crystal  symmetry  case  theory  avg. NN distance rNN [angstrom]  geometric slab thickness excluding atomic radii [angstrom]  shortest nearest-neighbor distance [angstrom]
Hf₂Ag (100)  I4/mmm  d_slab = 4.8 Å  PBE  2.908  3.614  2.811
In₂CS (112̄0)  R3m  d_slab = 3.8 Å  PBE  2.230  2.209  2.136
Si2CGe  P3m1  (11-20) surface, 5.2 Å film  PBE  2.004  4.656  1.801
TiO2(B)  C2/m  (110) surface, 7.1 Å film  PBEsol  1.822  6.298  1.756
InGa2As3  Imm2  (010) surface, 18.3 Å film  LDA  2.456  16.95  2.413
RuNiGe₂ (100)  P2₁  d_slab = 4.8 Å  PBE  2.429  3.244  2.411
Pb₂CGe (112̄0)  R3m  d_slab = 8.2 Å  PBE  2.262  6.285  1.947
NaTaN₂ (112̄0)  R3̄m  d_slab = 4.7 Å  r²SCAN  2.126  3.499  1.964